We ran optPBE-vdW on a slab model of the (112̄0) surface of PdAuSnSb (about 8 Å thick) and found that its work function is 4.75 eV.
We ran r2SCAN+rVV10 on the (001) surface of LaNiAu2 (Cmcm) (15.0 Å film) and found that its density of states within about 0.2 eV of the Fermi level is 0.456 states/eV per atom.
We ran r2SCAN+rVV10 on a neutral Se vacancy (site 1 of 3) in Pb8S3Se3Te2 (Pm) (32-atom cell) and found that its net spin moment of the cell is 0.000 μB and its largest spin moment on one atom is 0.000 μB.
We ran r²SCAN on a neutral Ni vacancy (site 2 of 3) in rhombohedral Ni₅Cu₃ (R3̄m) (32-atom cell) and found that its density of states within about 0.4 eV of the Fermi level is 0.962 states/eV per atom, its spin polarisation near the Fermi level is -59.53 %, its net spin moment of the cell is 9.77 μB and its largest spin moment on one atom is 0.594 μB.
We ran PET-OMat-S (machine-learned potential) on the (110) surface of monoclinic CoNi₂Sn₄ (C2/m) (7.6 Å film) and found that its surface energy is 1.07 J/m².
When monoclinic CaNi₅Al₇ (C2) is calculated with HISS, the density of states within about 0.4 eV of the Fermi level is 0.304 states/eV per atom.
When a neutral In-on-Ca antisite (14-fold site) in orthorhombic Ca₅Cu₂In (Fmmm) (32-atom cell) is calculated with HSE12s, the density of states within about 0.4 eV of the Fermi level is 0.550 states/eV per atom.
When Ag at the Sn position in chalcopyrite zinc tin antimonide (1 in 8) is calculated with r2SCAN+SOC (remark: doubtful: it includes the strain energy of another functional's geometry), the substitution energy is 1.32 eV.
When a slab model of the (101̄0) surface of Hf₆AgSb₂ (about 13 Å thick (on the ordered crystal's own axes), with Sc for the outermost Hf) is calculated with HSE06, the density of states within about 0.2 eV of the Fermi level is 0.550 states/eV per atom.
When Nb2CSi (P63/mmc) is calculated with GGA-PBEsol, the bulk modulus is 222 GPa.
We ran LDA on a slab model of the (0001) surface of Ti₆Al₂O (about 9 Å thick (on the ordered crystal's own axes), with Hf for the outermost Ti) and found that its work function is 4.55 eV.
We ran HSE06 on Rb2NaScBr6 (I4/m) and found that its theoretical widest gap near the Fermi level is 4.683 eV and its theoretical gap between filled and empty levels is 4.683 eV.
When ZrSiGe (Pm) is calculated with HISS, the theoretical band gap is 0.00 eV.
When Ga substituting for Si in B20 NiSi (P213) (6.25% Ga) is calculated with r²SCAN, the lattice constant a is 4.471 Å, the mean distance from the doped site to its 7 nearest neighbours is 2.461 Å and the change in volume per atom is 0.386 %.
We ran PET-OMAD-S (machine-learned potential) on orthorhombic VMoRu₆ (Amm2) and found that its energy of mixing from VRu3 and MoRu3 in the P63/mmc structure is 3.414 meV/atom.
When FePtCu2 (P4mm) is calculated with MACE-MPA-0 (machine-learned potential), the volume is 13.2 Å³ per atom.
We ran GGA-PBEsol on the (100) surface of Z-phase TaCrN (4.5 Å film) (remark: doubtful) and found that its theoretical band gap is 0.00 eV.
We ran HSE06 on a neutral Ba vacancy in tetragonal BaAgGa₆ (P4/mmm) (32-atom cell, from the pure elements) (remark: doubtful: it includes the strain energy of another functional's geometry) and found that its defect formation energy is 3.26 eV.
When monoclinic Hf₂ZrS₂Se₄ (C2/m) is calculated with vdW-DF-C09, the hole mass (harmonic mean over directions) is 0.271 m_e.
When the (110) surface of tetragonal MgAu₇Al₂ (I4/mmm) (4.3 Å film) is calculated with r²SCAN, the mean distance to the nearest neighbour is 2.571 Å, the distance between the film's outermost nuclei is 3.462 Å and the shortest distance between two atoms is 2.491 Å.
When a neutral Mg-on-Sn antisite (site 3 of 4) in a sheet of MgSn₄ZnO₆ (36-atom cell) is calculated with r2SCAN+D3(BJ) (remark: doubtful), the electron affinity is 2.60 eV.
We ran HISS on the (100) surface of monoclinic PdAg₂F₅ (C2/c) (10.0 Å film) and found that its theoretical band gap is 0.00 eV.
We ran PET-OMat-S (machine-learned potential) on Co2Ni3Al2 (C2/m) and found that its bulk modulus is 171 GPa.
When the (111) surface of cubic CmO₂ (Fm3̄m) (9.3 Å film) is calculated with PBEsol+SOC, the net moment is 1.87 μB per atom.